Simulation summary

a free-standing (100) film of 6 cation layers cut from polar orthorhombic (Pca21) HfO2, polar axis c, with 1 × (3 O replaced by 2 N) on each face per 25 Å² cell / one-shot HSE06 on r2SCAN+rVV10 orbitals and geometries (remark: not checked against measurements; the k-mesh can miss a band edge) / ionization energy averaged over both surfaces 6.81 eV / χ (mean of both faces) 2.55 eV / theoretical band gap (counting any surface states) 4.26 eV
vacuum-separated ZrO₂ (110) slab containing 8 cation planes and constructed from the non-centrosymmetric orthorhombic structure (space group Pca2_1), polar c axis, 1 × (3 O → 2 N) per 37 Å² cell on each surface / r2SCAN+rVV10 (remark: the same calculation in HSE06 missed its lab check; the k-mesh can miss a band edge) / ionisation energy I from bulk E_v (mean of top and bottom faces) 5.95 eV